First-principles data

formula; symmetry; functional; result
SrMg3Pd2; P6/mmm; r2SCAN meta-GGA; "nearest neighbours (Mg–Pd) 2.73 Å; nearest neighbours (Sr–Pd) 3.47 Å"
Rh2AuSn intermetallic; Fm-3m, No. 225; r2SCAN meta-GGA; "nearest neighbours (Rh–Au) 2.75 Å; nearest neighbours (Rh–Sn) 2.75 Å"
BaPdInSn2 intermetallic; I4mm, No. 107; r2SCAN meta-GGA; "nearest neighbours (Pd–In) 2.68 Å; nearest neighbours (Pd–Sn) 2.70 Å; nearest neighbours (Ba–In) 3.61 Å"
Y2Ni3CuAl4; P-4m2; r2SCAN meta-GGA; "nearest neighbours (Ni–Al) 2.35 Å; nearest neighbours (Cu–Al) 2.40 Å; nearest neighbours (Y–Al) 3.14 Å"
Ag2 As1 Se4 Sn1; P1, No. 1; r2SCAN meta-GGA; "nearest neighbours (As–Se) 2.45 Å; nearest neighbours (Ag–Se) 2.66 Å; nearest neighbours (Sn–Se) 2.70 Å"
Ca4LaO(BO3)3; Cm; r2SCAN meta-GGA; "nearest neighbours (B–O) 1.37 Å; nearest neighbours (Ca–O) 2.30 Å; nearest neighbours (La–O) 2.30 Å"
Tl2PaCl7 (thallium protactinium chloride); C2/c, No. 15; r2SCAN+rVV10; "nearest neighbours (Pa–Cl) 2.58 Å; nearest neighbours (Tl–Cl) 3.18 Å"
Ca1 K8 Po6; I-42m, No. 121; r2SCAN+rVV10; "nearest neighbours (Po–Po) 3.19 Å; nearest neighbours (Ca–Po) 3.20 Å; nearest neighbours (K–K) 3.59 Å"
Ba2FeInO6 (barium iron indium oxide); P4/mmm, No. 123; r2SCAN+U; "nearest neighbours (Fe–O) 1.82 Å; nearest neighbours (In–O) 2.05 Å; nearest neighbours (Ba–O) 2.85 Å"
CuNiMnSe3 (copper nickel manganese selenide); P2_1/m, No. 11; r2SCAN+rVV10; "nearest neighbours (Ni–Se) 2.32 Å; nearest neighbours (Cu–Se) 2.40 Å; nearest neighbours (Mn–Se) 2.46 Å"
Ca2LaIn; P4/mmm; r2SCAN meta-GGA; "nearest neighbours (Ca–Ca) 3.53 Å; nearest neighbours (La–In) 3.53 Å"
Y4AlSe3 (yttrium aluminum selenide); Pm-3m, No. 221; r2SCAN meta-GGA; "nearest neighbours (Y–Al) 2.92 Å; nearest neighbours (Y–Se) 2.92 Å"